When a Zn atom (bonded to 4 O at 1.94 to 2.01 Å) in a-InGaZnO4 at a low density of 4.75 g/cm³ (sample 5, generated by quenching, no defect introduced) is calculated with r2SCAN with semicore states (remark: such values missed their lab check; a learned potential made the glass), the C_Q (e²qQ/h) of ⁶⁷Zn is -15.0 MHz.